Calculations on AlN (wurtzite, V_Al + O_N pair at the 180° DW, wall plane (11-20)) (inversion domain boundary of armchair type, boundary area per complex 107 Å², charge state -2, constituents at (0.333, 0.667, 0) and (0.333, 0.667, -0.5) in the nonpolar reference structure) with LDA on r2SCAN+rVV10 geometries (remark: not checked against measurements; the defect partly reverses its neighbours; uncorrected for its images' field, which can attract the wall) yield a binding energy to the wall (positive if they attract) of 0.284 eV and a size of its energy difference between the two domains of 0.856 eV.
With HSE06 hybrid DFT, we obtain for a Fe dopant on a Sn site (FeSn) in tetragonal rutile tin(IV) oxide (remark: this charge state isn't settled) a distance from the Fe atom to its nearest neighbour, O (charge -1) of 2.04 Å and a displacement of the Fe atom from the lattice site (charge -1) of 0.00 Å.